First-principles data

AsP₂SbSi₂Zn₂ [#1] by PBEsol+D3(BJ) (remark: doubtful: it includes the strain energy of another functional's geometry) => excess enthalpy over a mechanical mixture of Cc ZnSiPAs and Cc ZnSiPSb 12.04 meV/atom